r2SCAN meta-GGA predicts that a Ga atom (bonded to 4 O; 3.46 Å from the defect) at an O vacancy holding two H (charge 0; as two H on metals; the missing O was bonded to 2 In and 1 Zn; nearest metals In at 2.0 Å, In at 2.1 Å, Zn at 2.2 Å, Ga at 2.9 Å and Zn at 3.3 Å) in non-crystalline InGaZnO4 formed by cooling at 3 kelvin per picosecond (remark: such values missed their lab check; a learned potential made the glass) has a ⁷¹Ga quadrupolar coupling constant C_Q of 16.3 MHz and an asymmetry parameter η of the electric field gradient tensor of 0.52.
r2SCAN meta-GGA predicts that a Ga atom (bonded to 5 O; to 4 O without the defect; 3.79 Å from the defect) at interstitial H (charge -1; as a hydroxyl; nearest metals Ga at 2.4 Å, Ga at 2.6 Å, Ga at 2.7 Å, Ga at 2.8 Å and Ga at 2.9 Å) in Ga2O3 (amorphous) (remark: such values missed their lab check; a learned potential made the glass; metals trap two of the electrons, and in HSE06 such forms are almost never as stable as charge +1; includes a lasting rearrangement of the glass) has a ⁷¹Ga quadrupolar coupling constant C_Q of -14.6 MHz and an asymmetry parameter η of the electric field gradient tensor of 0.52.